{"formula": "Rh4HfLa2Ge3", "sg": "P-4m2", "case": "neutral rhodium vacancy (site 2 of 3), 30 atoms per supercell, pure elements as reference", "xc": "PET-OMat-S (machine-learned potential)", "E_f [eV]": 2.10}
{"formula": "SnLi2I4", "sg": "P-1", "case": "neutral native lithium interstitial, 35 atoms per supercell, pure elements as reference", "xc": "DFT (PBEsol)", "remark": "doubtful", "E_f [eV]": -0.46}
{"formula": "LiNa4I5", "sg": "R-3m", "case": "neutral iodine vacancy (site 1 of 3), 30 atoms per supercell, pure elements as reference", "xc": "DFT (PBEsol)", "E_f [eV]": 3.62}
{"formula": "MgAgF4", "sg": "P21/c", "case": "neutral O interstitial, 24-atom cell, from the pure elements", "xc": "hybrid DFT (HSE06)", "remark": "doubtful: it includes the strain energy of another functional's geometry", "E_f [eV]": 2.43}